Compound  System  Theory  Reaction threshold energy from thermochemistry at 0 K [eV]
gas-phase dissociative ionization e⁻ + c-C4H3F5 → C4H3F4 (SMILES F[C]1CC(F)C1(F)F) + F⁺ + 2 e⁻  parent molecule: 1,1,2,2,3-pentafluorocyclobutane  PBE0-D3(BJ)//ωB97X-D3(BJ)  22.33